DFT results

We ran r2SCAN+D3(BJ) on GeI₃ [R3̄, no. 148] (at 8 gigapascals) and found that its cell volume per atom is 31 Å³/atom.
When CoAgCu₃ [R3m, no. 160] (-3% equibiaxial strain in (0001)) is calculated with EAM (force field), the cell volume per atom is 13 Å³/atom.
When SrCaPt₄Sb₄ [P4mm, no. 99] is calculated with MACE-MPA-0 (machine-learned potential), the cell volume per atom is 24 Å³/atom.
We ran DFT (PBEsol) on Al₅PAs₃Sb [Imm2, no. 44] and found that its cell volume per atom is 23 Å³/atom.